Computed values

r²SCAN molecular dynamics predicts that the recoil ejection of Cl from the surface of initially bare Al(111), then modified (added Cl: 10.9 per nm²) (kick along the outward normal to the Cl atom, which has 1 Cl-Al bond to the surface and is outermost, 0.83 nm² cell at 0 K) (remark: this method missed its lab check on differences between elements' cohesive energies; from the kinematics of one elastic head-on hit from behind, so not a sputtering threshold) has a minimum He ion energy to give the threshold recoil of 18.0 eV, a minimum Ne ion energy to give the threshold recoil of 7.08 eV, a minimum Ar ion energy to give the threshold recoil of 6.57 eV, a minimum Kr ion energy to give the threshold recoil of 7.83 eV, a minimum Xe ion energy to give the threshold recoil of 9.78 eV and a minimum electron energy to give the threshold recoil of 96.6 keV. PBEsol on HSE06 geometries predicts that a defect pair of a fluorine-on-oxygen substitution and a hafnium-on-aluminum substitution (F_{O}–Hf_{Al}) in α-Al2O3 (charge +1, spin 1/2, about C1 symmetry, nucleus: Al with 6 O at 1.84 to 2.00 Å, 3.61 Å from the atom with the most spin) has a quadrupole coupling eQVzz/h of ²⁷Al of -3.96 MHz and a net spin on the atom (in its Voronoi cell) of 0.005 electrons. rev-vdW-DF2 predicts that NiCp(NO) adsorbed on Ni-terminated δ-Ni2Si(100) (axes b < a < c) precovered with 2.9 N(CH3)2 per nm² (slab cell with a surface area of 1.05 nm²) (remark: the layer rearranges into a higher form than its reference, and a lower one may exist; an adsorbate's ring lies on the surface, and has nearly left its metal) has a shortest bond from adsorbate Ni to surface Si of 2.30 Å, a shortest bond from adsorbate Ni to surface Ni of 2.54 Å, a shortest bond from adsorbate C to surface Ni of 2.10 Å, a shortest bond from adsorbate N to surface Ni of 1.83 Å, a longest C-C bond length within the adsorbate of 1.48 Å and a Ni-C bond length within the adsorbate of 2.02 Å. TASK on r²SCAN geometries predicts that InAs (space group F-43m) doped with N to 1.1×10²¹ cm⁻³ (6.25% substitution of As) (ordered doping with neutral centers, lattice parameters constrained to undoped r2SCAN+rVV10 values, excluding spin-orbit coupling) (remark: not checked against measurements) has a shift of the valence band edge on doping (aligned at the host's cores) of -0.065 eV, a spectral weight kept by the valence band edge of 91 %, a share of the valence band edge on N of 2.7 %, a shift of the conduction band edge on doping (aligned at the host's cores) of -0.568 eV, a spectral weight kept by the conduction band edge of 83 % and a share of the conduction band edge on N of 5.1 %.